Simulation summary

Crystal	Space group	Case	Theory	Remark	Result
(101)-oriented alpha-cristobalite SiO2 with 4.9 Q3 Si-OH surface sites per nm²	-	band of the Si-O stretch of OH bonded to Hf and Si (one mode per cell) at the reacting site after the step O-HfCl(OH)2* + H2O → O-Hf(OH)3* + HCl (earlier: HfCl4 binds at O-H and loses Cl as HCl, then H2O replaces the grafted group's Cl with OH, releasing HCl (twice)), cell covering 1.6 square nanometres	r2SCAN+rVV10	such values missed their lab check in r2SCAN+rVV10; the product may have lower forms	vibrational frequency in the harmonic approximation 851 cm-1; ν̃_harm with H replaced by ²H 859 cm-1
amorphous oxide of In and Ga in the atomic ratio 1:5	-	O atom (bonded to 1 In and 2 Ga; 3.00 Å from the defect) at interstitial H (charge -1; as a hydroxyl; nearest metals Ga at 2.4 Å, In at 2.6 Å, Ga at 2.7 Å, Ga at 2.9 Å and Ga at 2.9 Å)	LAK on r2SCAN geometries	such values missed their lab check; a learned potential made the glass; metals trap two of the electrons, and in HSE06 such forms are almost never as stable as charge +1	C_Q (e²qQ/h) of ¹⁷O 4.25 MHz
bare cubic TaN(100), distorted	-	C atom (bonded to N and 5 Ta of the surface) of reacted CF (split into C (on N and Ta) and F (on Ta)), coverage 0.65 per nm²	r2SCAN ΔSCF on r2SCAN+rVV10 geometries	its lab check passed, but had no case like this; the thin slab distorts; the surface is metastable, as it has a lower form; the slab is probably too thin, so it may be 0.4 eV off; other products may be lower	C 1s binding energy (referenced to the Fermi level, calibrated to one measured line) 284.20 eV
InAlP2 (indium aluminum phosphide)	P-4m2	Mn dopant on an In site, chemical potentials referenced to the elemental phases	HSE06 hybrid DFT	a hybrid suits this metal reservoir poorly; not checked against measurements	ΔH_f (E_F = E_VBM + E_g/2) -0.48 eV; favored charge state for the Fermi level at the gap center -1 e; ΔE_f(q = 0) with the Fermi energy at the VBM 0.22 eV; ΔE_f(q = -1) with the Fermi energy at the VBM 0.66 eV
monoclinic ZrO2	P21/c	C on O's site next to Ca on Zr's site, charge +4, at a 3-fold site of O, C1 symmetry, atom: the defect's C, with 3 O and 3 Zr as neighbours	r2SCAN meta-GGA	-	on-site force constant along the stiffest axis (all other atoms fixed) 77.9 eV/Å²; intermediate principal value of the onsite force-constant tensor Φ_ii (all other atoms clamped) 69.3 eV/Å²; smallest eigenvalue of the on-site force-constant matrix with all other atoms held fixed 23.7 eV/Å²
HfZrO4	Pc	N on O's site next to N on O's site, polar orthorhombic phase, Hf and Zr in alternate (001) planes, charge +1, spin 1/2, on the O site with 1 Hf and 2 Zr at a mean 2.11 Å and the O site with 1 Hf and 2 Zr at a mean 2.11 Å, about C1 symmetry	HSE06 hybrid DFT	-	sum of Hf atomic spin populations 0.04 electrons; sum of N atomic spin populations 0.84 electrons; sum of O atomic spin populations 0.07 electrons; sum of Zr atomic spin populations 0.04 electrons
fluorinated monoclinic HfO2(001), with 7.6 bridging F per nm²	-	N atom (bonded to 2 C and Hf; one of 2 alike) of intact adsorbed Hf(NMe2)4, coverage 0.95 per nm²	r2SCAN ΔSCF on r2SCAN+rVV10 geometries	its lab check passed, but had no case like this; one of several forms of this termination; the surface is metastable, as it has a lower form	binding energy E_b of the nitrogen 1s level with respect to the vacuum level of the surface without adsorbates (calibrated to one measured line) 403.29 eV
BN	F-43m	C on B's site next to Si on B's site, in its lowest form at each charge	DD-r2SCAN	not checked against measurements	lowest principal value of the force dipole tensor at defect charge q = 0 (positive when it dilates the crystal) 7.3 eV; intermediate eigenvalue of the elastic dipole tensor in charge state 0 (positive for lattice expansion) 16.4 eV; highest principal component of the elastic dipole tensor, P_max (charge state 0, positive for expansion of the host) 38.2 eV
ruthenium metal	P63/mmc	ordered alloy with Ag substituting for 1 of 16 Ru atoms, neutral Ru15Ag supercell, space group P-6m2, uniaxial tension along [0001], all other stress components relaxed	r2SCAN meta-GGA	run without spin, though a magnetic state lies lower at the highest stress	volume change at 1% tensile strain 0.5 %; volume change at 2.5% tensile strain 1.3 %; volume change at 5% tensile strain 2.8 %; volume change at 7.5% tensile strain 4.3 %; volume change at 8.8% tensile strain 5.1 %; volume change at 10% tensile strain 5.8 %
reactant complex (RC) of the oxidative addition Mo(C6H6)(CO)2(g) + CH3OH(g) → MoH(C6H6)(CH3O)(CO)2(g)	-	singlet state	r2SCAN-D4//ωB97X-D3(BJ)	not checked against measurements	ΔH(298 K) relative to separated reactants -93.7 kJ mol⁻¹
aqueous cleavage of the Si-H bond of Si(CH3)3-H (a cluster model of hydrogen-rich SiC or SiCO) by water	-	microsolvated by 3 additional waters, in pure water, direct adduct-free channel	ωB97M-V/SMD//B3LYP-D4	this method missed its lab check	ΔG_RC relative to isolated reactants (T = 25 °C) 20.4 kJ mol⁻¹; Gibbs free energy of the first transition state (Si-O bond formation and Si-H bond cleavage) relative to the separated reactants at 25 °C 155.6 kJ mol⁻¹; ΔG(separated reactants → intermediate) at 25 °C, with the bond cleaved and a new substituent on the central atom 147.1 kJ mol⁻¹; relative Gibbs energy of TS2 (hydrogen transfer, 25 °C, separated reactants as zero) 164.2 kJ mol⁻¹; relative free energy of the product complex (PC) at 25 °C, with the sum of the isolated reactants set to zero -60.0 kJ mol⁻¹
P-4m2 phase of InAlP2 with germanium substituted for 6.25% of its indium atoms (6.8×10²⁰ dopants per cm³)	-	ordered alloy, periodically repeated neutral dopants, lattice constants fixed at the undoped r2SCAN values, no SOC	LAK on r2SCAN geometries	not checked against measurements	height of the conduction valley at 0.21 of the Γ-to-Z distance above the conduction band minimum in the pristine host 0.137 eV; doping-induced change in the separation from the CB minimum of the conduction valley at 0.21 along Γ→Z 0.060 eV; E_C,R − E_CBM (undoped host) 0.323 eV
hexagonal lanthanum(III) oxide	-	Hf dopant on a La site next to a Hf dopant on a La site, charge +1, spin 1/2, about C1 symmetry, nucleus: O with 1 Hf at 2.05 Å and 3 La at 2.39 to 2.46 Å, 2.05 Å from the atom with the most spin, mean of 2 alike	r2SCAN on HSE06 geometries	this charge is never the stable one; the sign means little, as η is near 1	oxygen-17 quadrupole coupling constant (QCC) 0.60 MHz
Ge(100)-(2×1), with one H on each dimer atom, after adsorbing 12.5 O per nm²	-	1.28 nm² cell	r2SCAN+rVV10	a rebuilt layer, which a real surface needn't reach; this method missed its lab check on level shifts	valence-band maximum (VBM) of the upper half-slab on the absolute vacuum scale -6.59 eV; E_CBM − E_vac for the slab's top half -5.30 eV
reaction SiH4* + Cl* → SiH3* + HCl* on Si-terminated Mo5Si3(110)	-	-	optB88-vdW//rev-vdW-DF2	not checked against measurements	reaction energy relative to isolated adsorbed species, without coadsorbate interactions 1.15 eV
4H-carborundum	-	interstitial O next to a Si-on-C antisite defect, 4H polytype, charge -1, spin 1/2, on the hexagonal site of C, about Cs symmetry, nucleus: C with 4 Si at 1.86 to 1.89 Å, 3.28 Å from the atom with the most spin	r2SCAN on HSE06 geometries	this charge is never the stable one; in a test radical the isotropic part was over 25% off the all-electron value	carbon-13 contact hyperfine coupling 31.6 MHz; ¹³C anisotropic hyperfine parameter b (A∥ = a + 2b) 4.80 MHz